Computed values

## La₂O₅Zr (Pnma)
r2SCAN results
highest polar LO phonon frequency: 666 cm^-1

## HfO₆V₂ (Cm)
r²SCAN+U and HSE06 results
highest polar LO phonon frequency: 929 cm^-1